Calculated properties

r2SCAN gives Ag2Ga8Al (space group C2/m) a worst-axis ρ0λ of 19.0 ×10⁻¹⁶ Ω m².
r2SCAN gives Y5Si3 (space group I4/mcm) a μ_0M_s of 0.044 T and a spin polarization of the density of states at the Fermi level of 63 %.
r2SCAN gives YRhIn (space group Pnma) an ε″ (interband, 3 eV) of 13 and an ε″ (interband, 5 eV) of 6.4.
r2SCAN gives SrLaAu (space group Cmcm) (remark: metallic, and in good metals electrons carry most of the heat) a Pugh ratio (K/G) of 2.15, a vl of 2.64 km s⁻¹, a transverse acoustic velocity of 1.41 km s⁻¹, a Debye-averaged speed of sound of 1.58 km s⁻¹, a Debye characteristic temperature of 148 K and a minimum lattice contribution to the thermal conductivity of 0.30 W/(m K).